First-principles data

As1 S2 Sb2 [#12] | AMSET without the carriers' screening of phonons (r2SCAN's bands fitted to HSE06's, with spin-orbit coupling) | thermoelectric power from AMSET for 10¹⁹ electrons/cm³ at 600 K: -274 uV/K | 1/τ_POP (electrons, pure crystal, 600 K): 121.0 per ps | POP share of the total electron scattering rate at 600 K (pure crystal): 89 % | electron conductivity σn at 600 K (10¹⁹ electrons/cm³, AMSET): 69 S/cm
N5 Na1 Ta3 (010) surface [#63] | r²SCAN | work function: 2.04 eV
Nb1 P1 Rh1 [#62] | r²SCAN | ρ_calc: 8.85 g cm⁻³ | energy relative to competing phases: -60 meV atom⁻¹ | cohesive energy per atom: 6.06 eV per atom | DOS(EF): 0.59 per eV per atom
Ir4 Sc5 Si10 [#127] | r²SCAN | shear modulus of elasticity: 65 GPa | Young modulus: 171 GPa
ternary skutterudite Ge3Ir2S3 [#148] | r²SCAN | net magnetization: 0.00 μB/atom
åkermanite (Ca2MgSi2O7) | r²SCAN | ρ_calc: 2.97 g cm⁻³ | energy relative to competing phases: 21 meV atom⁻¹ | cohesive energy per atom: 6.15 eV per atom; vs experimental value: density 2.94 g/cm³ (akermanite, mineral specific gravity)
MgZnSeS [P3m1] | strained cells' stresses (r2SCAN) | AMSET input longitudinal modulus: 93 GPa
ZnCN2 [I-42d] | r²SCAN | ρ_calc: 3.35 g cm⁻³ | energy relative to competing phases: -131 meV atom⁻¹ | cohesive energy per atom: 4.81 eV per atom
ordered GaSb0.5P0.5 [#122] | r2SCAN+rVV10 | κL along the highest-κ direction at 300 K (r2SCAN, BTE): 28.51 W/m-K
Ca1 O6 Sn1 Ti2 [#31] | HSE06 | calculated band gap: 2.17 eV
Ca1 Cu2 Si1 [#194] | r2SCAN, quasi-harmonic to first order | average linear CTE at 300 K (r2SCAN): 15.2 ×10⁻⁶ K⁻¹ | mean αL (r²SCAN, 300–1000 K): 15.91 ×10⁻⁶ K⁻¹ | average Grüneisen parameter at 300 K (r2SCAN): 1.42 | constant-volume thermal pressure coefficient at 300 K from the r2SCAN functional: 3.10 MPa/K
Ir8 Mn1 (211) surface [#139] | r²SCAN | work function: 4.96 eV
As1 In3 P2 (100) surface [#44] | r²SCAN | ionization potential: 5.30 eV
Al2 N1 Zr3 (110) surface [#213] | r²SCAN | work function: 3.82 eV
Ag1 Ga2 Li1 Te4 (100) surface [#82] | r²SCAN | surface energy σ: 0.41 J m-2
ScGaO3 [C2/m] | r2SCANh | calculated band gap: 5.14 eV